Simulation summary

At the HSE06 on r²SCAN geometries level, an O atom (bonded to 2 Ga and 1 Zn; 3.49 Å from the defect) at an O vacancy (charge +2; the missing O was bonded to 1 In, 1 Ga and 1 Zn; nearest metals In at 2.6 Å, Zn at 2.9 Å and Zn at 3.4 Å) in amorphous InGaZnO4 of low density (5.24 g/cm³) (remark: such values missed their lab check; a learned potential made the glass; includes a lasting rearrangement of the glass) shows a quadrupole coupling C_Q of ¹⁷O of 6.05 MHz. At the DFT-r2SCAN level, an O atom (bonded to 1 In and 2 Ga at 1.84 to 2.18 Å) in amorphous In-Ga-Zn oxide (In:Ga:Zn = 2:2:1) (defect-free, quenched sample 8) (remark: such values missed their lab check; a learned potential made the glass) shows a quadrupole coupling C_Q of ¹⁷O of 5.32 MHz and a field-gradient asymmetry η of 0.19. According to HSE06 on r²SCAN geometries, an O atom (bonded to 3 In and 1 Zn; 3.23 Å from the defect) at an O vacancy (charge +2; the missing O was bonded to 1 In, 2 Ga and 1 Zn; nearest metals Ga at 2.1 Å, Ga at 2.2 Å, In at 2.7 Å, Ga at 3.0 Å and Zn at 3.1 Å) in amorphous In-Ga-Zn oxide (In:Ga:Zn = 2:1:1) (remark: such values missed their lab check; a learned potential made the glass; includes a lasting rearrangement of the glass) has a quadrupole coupling C_Q of ¹⁷O of 4.96 MHz. According to r²SCAN with semicore states, an O atom (bonded to 1 In, 1 Ga and 1 Zn at 1.84 to 2.10 Å) in amorphous indium gallium zinc oxide with an atomic ratio of In:Ga:Zn = 3:1:2 (pristine structure from quench run 4) (remark: such values missed their lab check; a learned potential made the glass) has a quadrupole coupling C_Q of ¹⁷O of 5.88 MHz. At the LAK on r²SCAN geometries level, an O atom (neighbours Ga at 1.92 Å (which has 6 O), Zn at 1.95 Å (4 O), In at 2.04 Å (6 O); 3.36 Å from the defect) at an O vacancy holding two H (charge 0; as two H on metals; the missing O was bonded to 3 In and 1 Zn; nearest metals In at 2.1 Å, In at 2.1 Å, In at 2.1 Å, In at 3.3 Å and In at 3.8 Å) in amorphous indium gallium zinc oxide with an atomic ratio of In:Ga:Zn = 4:1:1 (remark: such values missed their lab check; a learned potential made the glass; includes a lasting rearrangement of the glass; the sign means little, as η is near 1) shows a quadrupole coupling C_Q of ¹⁷O of 4.00 MHz and a field-gradient asymmetry η of 0.95. At the HSE06 on r²SCAN geometries level, an O atom (bonded to 3 In and 1 Zn; 3.71 Å from the defect) at an O vacancy (charge 0; the missing O was bonded to 4 In; nearest metals In at 1.7 Å, In at 2.2 Å, In at 2.3 Å, In at 2.6 Å and Zn at 3.1 Å) in amorphous In-Zn oxide (In:Zn = 1:1) (remark: such values missed their lab check; a learned potential made the glass; includes a lasting rearrangement of the glass) shows a quadrupole coupling C_Q of ¹⁷O of -1.80 MHz. According to DFT-r2SCAN, an O atom (bonded to 1 In and 2 Ga; 3.38 Å from the defect) at interstitial H (charge +1; as a hydroxyl; nearest metals Ga at 2.3 Å, Zn at 2.4 Å, Ga at 2.7 Å, Zn at 2.9 Å and Ga at 3.6 Å) in amorphous indium gallium zinc oxide with an atomic ratio of In:Ga:Zn = 1:1:2 (remark: such values missed their lab check; a learned potential made the glass) has a quadrupole coupling C_Q of ¹⁷O of 5.85 MHz and a field-gradient asymmetry η of 0.14. At the r²SCAN with semicore states level, an O atom (bonded to 3 In and 1 Ga at 1.86 to 2.33 Å) in non-crystalline In-Ga oxide of metal composition In:Ga = 3:1 (pristine structure from quench run 1) (remark: such values missed their lab check; a learned potential made the glass) shows a quadrupole coupling C_Q of ¹⁷O of -3.19 MHz. According to DFT-r2SCAN, an O atom (bonded to 1 In and 2 Ga at 1.80 to 2.11 Å) in non-crystalline In-Ga oxide of metal composition In:Ga = 1:2 (pristine structure from quench run 2) (remark: such values missed their lab check; a learned potential made the glass) has a quadrupole coupling C_Q of ¹⁷O of -4.21 MHz and a field-gradient asymmetry η of 0.82. According to r²SCAN with semicore states, an O atom (bonded to 3 In and 1 Ga at 1.89 to 2.31 Å) in amorphous indium gallium zinc oxide with an atomic ratio of In:Ga:Zn = 10:1:1 (pristine structure from quench run 3) (remark: such values missed their lab check; a learned potential made the glass; the sign means little, as η is near 1) has a quadrupole coupling C_Q of ¹⁷O of -2.18 MHz. According to LAK on r²SCAN geometries, an O atom (bonded to 3 Ga; 3.67 Å from the defect) at interstitial H (charge +1; as a hydroxyl; nearest metals Ga at 2.4 Å, Ga at 2.5 Å, Ga at 2.7 Å, Ga at 3.1 Å and Ga at 3.3 Å) in amorphous Ga2O3 (remark: such values missed their lab check; a learned potential made the glass; includes a lasting rearrangement of the glass) has a quadrupole coupling C_Q of ¹⁷O of -4.21 MHz. At the DFT-r2SCAN level, an O atom (bonded to 2 In, 1 Ga and 1 Zn; 2.85 Å from the defect) at interstitial H (charge -1; as H on metal; nearest metals Zn at 1.6 Å, In at 2.2 Å, Ga at 2.2 Å, Ga at 3.3 Å and Zn at 3.6 Å) in amorphous In-Ga-Zn oxide (In:Ga:Zn = 1:2:1) (remark: such values missed their lab check; a learned potential made the glass; usually not the lowest form at this charge; includes a lasting rearrangement of the glass; the sign means little, as η is near 1) shows a quadrupole coupling C_Q of ¹⁷O of -2.51 MHz and a field-gradient asymmetry η of 0.97. At the HSE06 on r²SCAN geometries level, an O atom (bonded to 4 In at 2.07 to 2.18 Å) in non-crystalline In-Ga oxide of metal composition In:Ga = 2:1 (pristine structure from quench run 1) (remark: such values missed their lab check; a learned potential made the glass) shows a quadrupole coupling C_Q of ¹⁷O of -2.44 MHz. According to LAK on r²SCAN geometries, an O atom (bonded to 1 In and 3 Zn; 2.98 Å from the defect) at an O vacancy (charge +2; the missing O was bonded to 2 In and 2 Zn; nearest metals In at 2.2 Å, Zn at 2.3 Å, Zn at 2.4 Å, In at 2.6 Å and Zn at 3.4 Å) in amorphous In-Zn oxide (In:Zn = 1:2) (remark: such values missed their lab check; a learned potential made the glass; includes a lasting rearrangement of the glass) has a quadrupole coupling C_Q of ¹⁷O of -3.50 MHz. According to HSE06 on r²SCAN geometries, an O atom (bonded to 1 In and 3 Zn; 3.14 Å from the defect) at interstitial H (charge -1; as H on metal; nearest metals In at 1.8 Å, Zn at 2.2 Å, Zn at 2.5 Å, Zn at 3.2 Å and In at 3.3 Å) in amorphous indium gallium zinc oxide with an atomic ratio of In:Ga:Zn = 5:1:6 (remark: such values missed their lab check; a learned potential made the glass; usually not the lowest form at this charge) has a quadrupole coupling C_Q of ¹⁷O of 3.60 MHz.